According to r2SCAN, triclinic calcium bismuth oxide Ca2Bi2O7 (space group P-1, no. 2) has a calculated E_gap of 1.3 eV.
At the PBEsol level, trigonal scandium gallium nitride ScGa5N6 (space group P3m1, no. 156) (remark: doubtful: two programs disagree under PBEsol) shows a c-axis component of the lattice thermal conductivity tensor at 300 K of 50.24 W m⁻¹ K⁻¹.